DFT results

Within MVS, AmCl3 (americium chloride) in P6_3/m is found to have a theoretical band gap of 1.72 eV.
Within DFT-r2SCAN, P substituting for As in BaCu6As2 (barium copper arsenide) in P4/mmm (1 out of 8) is found to have a lattice constant a of 4.149 Å, a lattice constant c of 8.782 Å, a mean distance from the doped site to its 5 nearest neighbours of 2.344 Å and a change in volume per atom of -0.678 %.
Within DFT-r2SCAN, the intermetallic SrRuSn3(100) surface in I4mm (4.8 Å thick) is found to have a work function of 3.88 eV.
AuInTe2 (gold indium telluride) in I-42m was studied in optPBE-vdW (remark: doubtful: it includes the strain energy of another functional's geometry), where its formation energy equals -0.22 eV per atom.
A neutral Au vacancy in intermetallic Sr2AuIn3 in Cm (24-site supercell, all Δμ = 0 relative to the elemental phases) was studied in r2SCAN+D3(BJ)-ATM, where its formation energy equals 1.83 eV.
A neutral O interstitial in Ta3Si2 in P4/mbm (30-atom cell, Si-rich) was studied in DFT-PBEsol, where its formation energy equals -1.73 eV.
Within EAM (force field), AgAl6 in R-3m is found to have a shear modulus (Hill average) of 27.37 GPa, a Young's modulus (Hill average) of 74.18 GPa, an elastic constant C11 of 125.1 GPa, an elastic constant C12 of 68.10 GPa, an elastic constant C13 of 64.06 GPa and an elastic constant C33 of 125.4 GPa.
A neutral Pt vacancy (site 1 of 4) in intermetallic YPt9Ga2 in P4/mmm (24-site supercell, all Δμ = 0 relative to the elemental phases) was studied in r2SCAN+SOC (remark: doubtful: it includes the strain energy of another functional's geometry), where its formation energy equals 1.45 eV.
Within DFT (LDA), α-PbO2-type GeO2 (remark: doubtful: it includes the strain energy of another functional's geometry) is found to have a formation energy of -2.01 eV per atom. Measurements on GeO2 (phase not stated) find a formation enthalpy of -580 kJ/mol (298 K).
Within DFT-HSE06, Li substituting for Hg in zinc-blende HgSe in F-43m (6.25% Li) is found to have a theoretical gap between filled and empty levels of 0.000 eV.
A 2D form of Ga2In4Te3Se3 in Cm (1L) was studied in HSE06+D3 (remark: doubtful), where its ionization energy equals 5.77 eV.
Within SevenNet-l3i5 (machine-learned potential), K substituting for Sr (8-fold site) in monoclinic Sr2SiO4 (1 out of 8) is found to have a substitution energy of 4.36 eV.